{"compound": "Au2AgCuIn", "space_group": "R3m, No. 160", "method": "DFT (PBEsol)", "bulk modulus [GPa]": 124}
{"compound": "ordered W0.5Mo0.5Ru3 (10-11)", "space_group": "P-3m1, No. 164", "system": "8.3 Å thin film", "method": "hybrid DFT (HSE06)", "remark": "doubtful: it includes the strain energy of another functional's geometry", "surface energy [J/m²]": 3.13}
{"compound": "CoIn2Te4", "space_group": "C2, No. 5", "method": "hybrid DFT (HSE06)", "net magnetic moment [μB per atom]": 0.43}
{"compound": "Hf2CrIn (110)", "space_group": "P4/mmm, No. 123", "system": "9.2 Å thin film", "method": "DFT (PBEsol)", "remark": "doubtful: the cells may be in different spin or electronic states, so their differences needn't come from the stated change", "work function [eV]": 4.47}